Simulation summary

Task: estimate the r2SCAN meta-GGA result for monoclinic ZnCdSb3As (P21/c, #14).
Answer: shear modulus 22 GPa and elastic modulus (E) 56 GPa

Task: estimate the DFT (PBEsol) result for rhombohedral Ti6Sc2Li5C3 (R-3m, #166).
Answer: cell volume per atom 16 Å^3/atom

Q: What does r2SCAN meta-GGA give for the (100) surface of AuSb2 (Pa-3)?
A: The surface energy per unit area is 0.4 J/m^2.

Task: estimate the r2SCAN meta-GGA result for ZrB2 (Cmmm).
Answer: shear modulus 222 GPa and elastic modulus (E) 512 GPa
When ZrB2 (P6/mmm) is measured, the shear modulus is 225 GPa (ceramic) and the Young's modulus is 500 GPa (ceramic, 298 K, hot-pressed, transverse direction, some anisotropy, pulse-echo).

Q: What does r2SCAN meta-GGA give for MAX-phase Ti2GeC?
A: The magnetic moment is 0.0 μB/atom.

Q: What does HSE06 hybrid DFT give for orthorhombic CuSbTeS (Pnma, #62)?
A: The calculated E_g is 0.9 eV.

Q: What does r2SCAN meta-GGA give for Hg3Ta4O12 (R3m)?
A: The cell volume per atom is 15 Å^3/atom.

Q: What does r2SCAN+rVV10 give for rhombohedral Au3Ag3Ge10P12(10-10) (R3m, #160) (remark: may be polar)?
A: The surface energy per unit area is 1.0 J/m^2.

Q: What does r2SCAN+D4 give for rhombohedral AuSbTe3 (R-3m, #166)?
A: The cell volume per atom is 28 Å^3/atom.

Q: What does r2SCAN meta-GGA give for Cd3Ga2Si2As2P2S4 (Pc)?
A: The calculated E_g is 1.8 eV.

Task: estimate the r2SCAN meta-GGA result for Mg6Zn3Ga (P63mc).
Answer: cell volume per atom 19 Å^3/atom

Q: What does r2SCAN+U give for orthorhombic WMn15O32 (Fmmm, #69)?
A: The cell volume per atom is 10 Å^3/atom.

Task: estimate the r2SCAN meta-GGA result for SrAg2Si2 (I4/mmm).
Answer: shear modulus 47 GPa and elastic modulus (E) 116 GPa

Task: estimate the r2SCAN meta-GGA result for hexagonal AlInY(11-28) (P63/mmc, #194).
Answer: work function φ 3.7 eV

Task: estimate the derived from AMSET without the carriers' screening of phonons (r2SCAN's bands fitted to HSE06's, with spin-orbit coupling), and from the phonons' Boltzmann equation (r2SCAN) result for BaAgScTe3 (Cmcm) (temperature: 300).
Answer: maximum n-type thermoelectric figure of merit at 600 K (κ_L scaled from 300 K) 0.36

Task: estimate the HSE06 hybrid DFT result for trigonal Mg5OS4 (P3m1, #156).
Answer: calculated direct gap E_g^dir 2.75 eV

Task: estimate the HSE06 hybrid DFT result for rhombohedral Al2S3 (R-3c, #167).
Answer: calculated E_g 3.4 eV
In experiments on Al2S3 (P61), the band gap is 4.1 eV.

Q: What does r2SCAN meta-GGA give for tetragonal PdNiLiSb(112) (P4/nmm, #129) (spin polarization neglected)?
A: The work function φ is 4.1 eV.

Q: What does r2SCAN meta-GGA give for cubic Mg2LaLi(111) (F-43m, #216)?
A: The surface energy per unit area is 0.8 J/m^2.

Q: What does r2SCAN meta-GGA give for Ti6Sn7O26 (P21/c)?
A: The B_0 is 209 GPa.

Q: What does r2SCAN+rVV10 give for trigonal ScAgTe2 (P3m1, #156)?
A: The cell volume per atom is 29 Å^3/atom.

Q: What does r2SCAN+rVV10 give for KMgHF2 (P2/m)?
A: The magnetic moment is 0.0 μB/atom.

Task: estimate the HSE06 hybrid DFT result for cubic TlK2Sb (Fm-3m, #225).
Answer: calculated E_g 1.1 eV

Q: What does r2SCAN's bands fitted to HSE06's (with spin-orbit coupling) give for Cs4Zn6Ga4SnBi12 (I-43m) (temperature: 600, bands: hse06, doping: 19)?
A: The signed HSE06+SOC energy gap of the underlying bands (negative = overlap) is 0.34 eV.